HSE06 gives Fe on Ga's site next to interstitial N in wurtzite GaN (P63mc) (charge +2, spin 2, about C1 symmetry, nucleus: Ga with 4 N at 1.94 to 1.97 Å, 3.26 Å from the atom with the most spin) (remark: may be spin-contaminated; the isotropic part lacks core polarization) a ⁶⁹Ga A-tensor eigenvalue of least magnitude of 4.95 MHz, a ⁶⁹Ga principal hyperfine coupling constant (second largest in magnitude) of 5.41 MHz and a largest-magnitude principal value of the ⁶⁹Ga hyperfine tensor of 9.54 MHz.